compound; case; theory; remark; result
Ru(acac)3–O2–H2 thermal ALD process for Ru on Ru(10-11); doses: 10 Pa for 2 s then 100 Pa for 10 s then 100 Pa for 10 s, with 5 s purges, acac: acetylacetonate; a mean-field microkinetic model on r2SCAN+rVV10//rev-vdW-DF2 (worse than guessing on published processes); "this model missed its lab check; the precursor already loosens a ligand as it lands; the model has no sink for the precursor's carbon, so any that stays limits growth; saturation is unsure, as dense layers rebuild the surface"; lowest temperature of the ALD window (scanned from 50 to 400 °C) 175 °C
thermal ALD of IrAl on Al/Ir-terminated IrAl(110) from IrCl(CO)3, then Al(CH3)3, then H2; doses: 10 Pa for 2 s then 100 Pa for 10 s then 100 Pa for 10 s, with 5 s purges; a mean-field microkinetic model on r2SCAN+rVV10//rev-vdW-DF2 (worse than guessing on published processes); "this model missed its lab check; the window may not be saturated; growth from the precursor alone may be false; the model has no sink for the precursor's carbon, so any that stays limits growth; saturation is unsure, as dense layers rebuild the surface; near this end, the cycles swing, perhaps falsely, and their mean is taken"; lowest temperature of the ALD window (scanned from 50 to 400 °C) 150 °C
Ni thermal ALD on the Ni(111) surface with sequential Ni(Me-amd)2, O2 and H2 pulses; doses: 10 Pa for 2 s then 100 Pa for 10 s then 100 Pa for 10 s, with 5 s purges, Me-amd: N,N'-dimethylacetamidinate; a mean-field microkinetic model on rev-vdW-DF2 (worse than guessing on published processes); "this model missed its lab check; may miss an oxide, with no Hubbard U; the model has no sink for the precursor's carbon, so any that stays limits growth; the precursor may go on decomposing, so the real window may end far lower; the film may be impure"; lowest temperature of the ALD window (scanned from 50 to 400 °C) 150 °C
thermal (non-plasma) ALD of MoSi2 on the Mo/Si-terminated tetragonal MoSi2(110) surface, MoF5 first, then SiHCl3, then H2; doses: 10 Pa for 2 s then 100 Pa for 10 s then 100 Pa for 10 s, with 5 s purges; a mean-field microkinetic model on RPBE//rev-vdW-DF2 (worse than guessing on published processes); "this model missed its lab check; growth from the precursor alone may be false; some by-products' volatility is assumed; a dose's limit may be the assumed depth at some temperatures"; "lowest temperature of the ALD window (scanned from 50 to 400 °C) 125 °C; highest temperature of the ALD window (scanned from 50 to 400 °C) 150 °C"
thermal ALD of Cu on Cu(111) from [CuI]3, then H2; doses: 10 Pa for 2 s then 100 Pa for 10 s, with 5 s purges; a mean-field microkinetic model on optB88-vdW//rev-vdW-DF2 (worse than guessing on published processes); "this model missed its lab check; growth may be false or begin too cold, as the functionals may put it too far downhill"; "lowest temperature of the ALD window (scanned from 50 to 400 °C) 275 °C; highest temperature of the ALD window (scanned from 50 to 400 °C) 300 °C"
thermal ALD of TiSi2 on Si-terminated C49-TiSi2(021) (axes a < c < b) from TiF4, then SiHCl3, then H2; doses: 10 Pa for 2 s then 100 Pa for 10 s then 100 Pa for 10 s, with 5 s purges; a mean-field microkinetic model on r2SCAN+rVV10//rev-vdW-DF2 (worse than guessing on published processes); "this model missed its lab check; some by-products' volatility is assumed; a dose's limit may be the assumed depth at some temperatures"; lowest temperature of the ALD window (scanned from 50 to 400 °C) 350 °C
thermal ALD of Pt on Pt(111) from Pt(CH3)2(cod), then NH3, then H2; doses: 10 Pa for 2 s then 100 Pa for 10 s then 100 Pa for 10 s, with 5 s purges, cod: 1,5-cyclooctadiene; a mean-field microkinetic model on r2SCAN+rVV10//rev-vdW-DF2 (worse than guessing on published processes); "this model missed its lab check; the precursor already loosens a ligand as it lands; the model has no sink for the precursor's carbon, so any that stays limits growth"; lowest temperature of the ALD window (scanned from 50 to 400 °C) 275 °C